Simulation summary

With PBEsol + dilute-defect thermodynamics, we obtain for tetragonal Mo5Si3 (pentamolybdenum trisilicide) (space group I4/mcm, tetragonal) (Mo-rich by 0.2 at.%) (remark: the same calculation in r2SCAN missed its lab check on diffusion in compounds) a Q_eff (Mo vacancy, ∥ c, 300 °C), formation plus migration of 3.71 eV, a Q_eff (Si vacancy, ∥ c, 300 °C), formation plus migration of 1.77 eV, an effective activation energy for diffusion along c via the Mo antisite-vacancy pair at 300 °C (formation + migration) of 4.58 eV, an effective activation energy for diffusion along c via the Si antisite-vacancy pair at 300 °C (formation + migration) of 6.94 eV, an apparent activation energy for diffusion parallel to c by the Mo interstitial mechanism at 300 °C, formation and migration energies combined of 6.52 eV and an apparent activation energy for diffusion parallel to c by the Si interstitial mechanism at 300 °C, formation and migration energies combined of 5.78 eV. With r2SCAN + dilute-defect thermodynamics, we obtain for monoclinic Al8Mo3 (space group C2/m, monoclinic) (0.2 at% Al above stoichiometry, axes chosen so that β = 101°) (remark: this method missed its lab check on diffusion in compounds; a lower path may exist; uses lower magnetic states in which it wasn't relaxed) a sum of effective vacancy formation and migration energies for Mo vacancy diffusion along b at 300 °C of 4.12 eV, an Arrhenius activation energy of D_b for the Al antisite-vacancy pair at 300 °C, including defect formation and migration of 4.07 eV and an effective activation energy for divacancy-mediated diffusion along the b axis at 300 °C (formation + migration) of 5.42 eV.